DFT results

LDA predicts that α-GeSe (Pnma) (remark: doubtful) has a m_h* (harmonic average over directions) of 0.319 m_e.
LDA gives a nanosheet of MnSb2F12 (P-1, No. 2) (2 layers thick) (remark: doubtful) a m_h* (harmonic average over directions) of 3.350 m_e.
PBE gives Y3TlZnAsP3 (R3m, No. 160) a m_h* (harmonic average over directions) of 0.813 m_e and an enthalpy of mixing ΔH_mix from the P-43m end members Y3TlZnP4 and Y3TlZnAs4 of -0.501 meV per atom.
WC predicts that In2Al2S5O (C2) has a m_h* (harmonic average over directions) of 0.477 m_e.
GLLB-SC gives W2Mo2Se7Te (Pm, No. 6) a m_h* (harmonic average over directions) of 0.935 m_e.
r²SCAN+rVV10 predicts that Mg2Zn3CdSSe5 (P3m1, No. 156) has a m_h* (harmonic average over directions) of 0.485 m_e and an enthalpy of mixing ΔH_mix from the P3m1 end members Mg2Zn4SSe5 and Mg2Cd4SSe5 of 14.23 meV per atom.
PBE+D3 gives AgAlCl4 (C2/m, No. 12) (remark: doubtful) a m_h* (harmonic average over directions) of 2.872 m_e.
r2SCAN predicts that Th4O4Se3S (I4mm) has a m_h* (harmonic average over directions) of 0.387 m_e, a highest phonon frequency at q = 0 for the cell used in the calculation of 496.1 1/cm and an enthalpy of mixing ΔH_mix from the P4/nmm end members ThOSe and ThOS of 7.220 meV per atom.
PBEsol predicts that ordered Mg0.5Zn0.5Se (R3m, No. 160) has a m_h* (harmonic average over directions) of 0.297 m_e, a Hill-averaged shear modulus G_H of 19.94 GPa, a Hill Young's modulus E_H of 53.41 GPa, an elastic stiffness c11 of 87.79 GPa and an elastic stiffness c12 of 40.85 GPa.
GFN1-xTB (tight binding) predicts that B6P5N (P31m, No. 157) has a m_h* (harmonic average over directions) of 0.369 m_e, a Hill-averaged shear modulus G_H of 155.9 GPa, a Hill Young's modulus E_H of 365.9 GPa, a highest phonon frequency at q = 0 for the cell used in the calculation of 843.0 1/cm, an enthalpy of mixing ΔH_mix from the P63mc end members BN and BP of 139.8 meV per atom and a ν (Hill average) of 0.173.
r²SCAN+SOC gives SnGe4CSi14 (P1, No. 1) a m_h* (harmonic average over directions) of 0.219 m_e.
LDA gives Li4Al3GaO8 (C2, No. 5) (remark: doubtful) a m_h* (harmonic average over directions) of 2.405 m_e.
r2SCAN gives Na2O6IBr (P21, No. 4) a m_h* (harmonic average over directions) of 2.521 m_e.
PBE gives Al4AsP3O16 (I-4, No. 82) (remark: doubtful) a m_h* (harmonic average over directions) of 5.725 m_e.
optB88-vdW predicts that WMo3Se4S2Te2 (Pm, No. 6) has a m_h* (harmonic average over directions) of 1.424 m_e and an enthalpy of mixing ΔH_mix from the Pm end members WMo3Se6Te2 and WMo3S6Te2 of -0.364 meV per atom.
PBE predicts that Li2AgNbS4 (P-42m) (remark: doubtful) has a m_h* (harmonic average over directions) of 1.538 m_e.
PBEsol predicts that Sc6YGaN8 (P-1, No. 2) (remark: doubtful: it relaxed to a cell whose proportions differ from the given one's by over 8%) has a m_h* (harmonic average over directions) of 0.358 m_e and an enthalpy of mixing ΔH_mix from the C2/m end members Sc3YN4 and Sc3GaN4 of 19.52 meV per atom.
r2SCAN gives YLuS3 (R32, No. 155) a m_h* (harmonic average over directions) of 0.631 m_e.
PBE predicts that MgCd3S4 (Pm-3m) (remark: doubtful: the gap is so narrow that the bands may be inverted) has a m_h* (harmonic average over directions) of 0.492 m_e.
rev-vdW-DF2 predicts that Sn3Ge5S3Se5 (Pm, No. 6) has a m_h* (harmonic average over directions) of 0.367 m_e.
PBE+D3(BJ) predicts that a nanosheet of PtS2 (P-3m1, No. 164) (thickness 1 layer) (remark: doubtful) has a m_h* (harmonic average over directions) of 0.786 m_e.
GFN1-xTB (tight binding) predicts that ordered AgBr0.25Cl0.75 (P-43m, No. 215) has a m_h* (harmonic average over directions) of 1.486 m_e, a Hill-averaged shear modulus G_H of 5.41 GPa, a Hill Young's modulus E_H of 15.53 GPa, a highest phonon frequency at q = 0 for the cell used in the calculation of 213.7 1/cm, an enthalpy of mixing ΔH_mix from the F-43m end members AgBr and AgCl of -6.469 meV per atom and a ν (Hill average) of 0.435.
PBE+U predicts that HfGeO4 (Cmmm, No. 65) has a m_h* (harmonic average over directions) of 1.773 m_e.
PBE predicts that Sc2Al3InN6 (P1, No. 1) has a m_h* (harmonic average over directions) of 1.133 m_e and an enthalpy of mixing ΔH_mix from the Cc end members ScIn2N3 and ScAl2N3 of 31.30 meV per atom.
LDA predicts that In3GaTe2Se2 (C2, No. 5) (remark: doubtful: the gap is so narrow that the bands may be inverted) has a m_h* (harmonic average over directions) of 0.365 m_e.
mBJ gives ScAlNb2O8 (C222) (remark: doubtful) a m_h* (harmonic average over directions) of 3.468 m_e.
r2SCAN gives Ba2GeSe2TeS (Pm, No. 6) a m_h* (harmonic average over directions) of 0.585 m_e.
PBE+D3(BJ) gives Hg2GeO4 (Fddd, No. 70) (remark: doubtful) a m_h* (harmonic average over directions) of 1.937 m_e.
LDA predicts that ordered CdSe0.2Te0.8 (R3m, No. 160) (remark: doubtful: the gap is so narrow that the bands may be inverted) has a m_h* (harmonic average over directions) of 0.096 m_e.
r²SCAN+D3(BJ) gives a nanosheet of ordered GaSe0.5S0.5 (P63mc, No. 186) (2 layers thick) a m_h* (harmonic average over directions) of 3.722 m_e.
PBEsol predicts that SnWO5 (Pm, No. 6) (remark: doubtful) has a m_h* (harmonic average over directions) of 3.044 m_e.
PBE+D3 gives In5GaP6 (P31m, No. 157) a m_h* (harmonic average over directions) of 0.136 m_e.